Calculated properties

| compound | space group | case | method | remark | specific surface energy [J/m^2] | experimental value |
|---|---|---|---|---|---|---|
| rutile WO$_2$ | P4$_2$/mnm | (110) slab, film 7.0 angstroms in thickness | r²SCAN | - | 1.68 | - |
| ZrVSi | P4/nmm | (100) slab, film 3.7 angstroms in thickness | PET-MAD-S 1.6 (machine-learned potential) | - | 2.54 | - |
| CrB-type VB | - | (001) slab, film 4.5 angstroms in thickness | PW91 | doubtful: it includes the strain energy of another functional's geometry | 3.82 | - |
| Ba$_2$N | R$\bar{3}$m | (11$\bar{2}$0) slab, film 7.9 angstroms in thickness | MACE-MPA-0 (machine-learned potential) | - | 0.16 | - |
| Co$_2$SbAsSe$_2$ | P2$_1$ | (001) slab, film 17.4 angstroms in thickness | PBEsol | - | 1.06 | - |
| Mn$_2$CoNi | P4/mmm | (110) slab, film 8.1 angstroms in thickness | MEAM (force field) | - | 1.08 | - |
| Ru$_4$CoNiAl$_6$ | Cmmm | (010) slab, film 18.5 angstroms in thickness | r²SCAN | doubtful: it includes the strain energy of another functional's geometry | 2.40 | - |
| zinc-blende InP | - | (110) slab, film 12.6 angstroms in thickness | WC | doubtful: it includes the strain energy of another functional's geometry | 0.67 | surface energy 0.86 J/m² ((110) face, fracture surface energy) |
| Si$_3$CSn$_2$ | Imm2 | (100) slab, film 11.2 angstroms in thickness | PBE | doubtful: it includes the strain energy of another functional's geometry | 0.46 | - |
| hexagonal Na3Bi | P63/mmc | (0001) surface, 8.4 Å film | r2SCAN+rVV10+SOC | doubtful: it includes the strain energy of another functional's geometry | 0.43 | - |
| RbGeCl$_3$ | P2$_1$/m | (100) slab, film 16.4 angstroms in thickness | SCAN | doubtful: it includes the strain energy of another functional's geometry | 0.14 | - |
| baddeleyite-type TiO2 | P21/c | (100) surface, 4.7 Å film | r²SCAN | - | 1.16 | TiO2 (rutile, P42/mnm): mean surface energy 2.2 J/m² (calorimetry) |
| AuInTe$_2$ | P3m1 | (11$\bar{2}$0) slab, film 4.5 angstroms in thickness | PBEsol | - | 0.17 | - |
| LiFeP | P4/nmm | (100) surface, 9.2 Å film | PBE | doubtful | 1.63 | - |
| SiO$_2$ | Cc | (010) slab, film 4.4 angstroms in thickness | r²SCAN | - | 0.66 | SiO2 (phase not stated): mean surface energy 0.287 J/m² |
| ordered Ge$_{0.5}$Si$_{0.5}$O$_2$ | P2$_1$/c | (001) slab, film 9.4 angstroms in thickness | PBEsol+D3 | doubtful: it includes the strain energy of another functional's geometry | 2.25 | - |
| WMoC | P3m1 | (11$\bar{2}$0) slab, film 6.1 angstroms in thickness | PBEsol | - | 3.51 | - |
| SrBaH4 | P4/mmm | (101) surface, 7.1 Å film | PBE | - | 0.25 | - |
| rutile-type CaBr$_2$ | - | (001) slab, film 8.8 angstroms in thickness | MACE-MPA-0 (machine-learned potential) | - | 0.29 | - |
| B20 NiSi | P213 | (001) surface, 9.0 Å film | PBEsol | doubtful: it includes the strain energy of another functional's geometry | 1.34 | - |
| TiSi | Cmmm | (010) surface, 8.4 Å film | PBE | - | 1.17 | - |
| hcp Al | - | (11$\bar{2}$0) slab, film 8.5 angstroms in thickness | PBEsol | doubtful: it includes the strain energy of another functional's geometry | 1.07 | Al (Fm-3m): mean surface energy 0.98 J/m² (solid-vapor surface) |
| ferroelectric orthorhombic HfO$_2$ | - | (100) slab, film 10.4 angstroms in thickness | LDA | doubtful: it includes the strain energy of another functional's geometry | 1.94 | - |
| ordered Sc$_{0.5}$Al$_{0.5}$N | P3m1 | (11$\bar{2}$0) slab, film 10.0 angstroms in thickness | PBEsol | - | 1.52 | - |
| NbWO$_4$ | Cmmm | (100) slab, film 14.0 angstroms in thickness | PET-MAD-S 1.6 (machine-learned potential) | - | 1.83 | - |
| HfSnO4 | Cmmm | (100) surface, 13.5 Å film | CHGNet 0.3.0 (machine-learned potential) | - | 0.84 | - |
| Mg2CdZn2S5 | R3m | (11-20) surface, 5.9 Å film | PET-OMat-S (machine-learned potential) | - | 0.44 | - |
| Sc$_2$AlN$_3$ | Cmc2$_1$ | (100) slab, film 16.0 angstroms in thickness | PET-OMat-S (machine-learned potential) | - | 1.38 | - |
| SrFe$_2$As$_2$ | I4/mmm | (101) slab, film 3.8 angstroms in thickness | PBE | doubtful | 0.95 | - |
| NaZnSb | P4/nmm | (100) slab, film 11.0 angstroms in thickness | r2SCAN+D3(BJ) | doubtful: it includes the strain energy of another functional's geometry | 0.57 | - |
| orthorhombic NiGe | Pnma | (100) slab, film 8.1 angstroms in thickness | LDA | - | 2.26 | - |
| zinc-blende MgO | - | (110) slab, film 21.2 angstroms in thickness | rigid-ion Morse (force field) | - | 1.28 | MgO (Fm-3m): mean surface energy 1 J/m² (298 K) |